First-principles data

Q: What does MACE-MPA-0 (machine-learned potential) give for Ta2GeP (space group Pc, monoclinic) (remark: doubtful: the cell and its end members may not have kept one structure)?
A: The ΔE_mix vs. I41md TaGe and I41md TaP is 43.52 meV/atom.